Q: What does HSE06 on r2SCAN geometries give for an O atom (neighbours Zn at 1.94 Å (which has 3 O), In at 2.07 Å (6 O), In at 2.10 Å (5 O); 2.61 Å from the defect) at interstitial H (charge -1; as H on metal; nearest metals Zn at 1.8 Å, In at 1.9 Å, Zn at 2.5 Å, Ga at 2.8 Å and In at 3.1 Å) in InGaZnO4 in a low-density amorphous state at 5.53 g/cm³ (remark: such values missed their lab check; a learned potential made the glass; usually not the lowest form at this charge)?
A: The NQCC C_Q for ¹⁷O is 4.79 MHz and the asymmetry ηQ of the quadrupole coupling tensor is 0.27.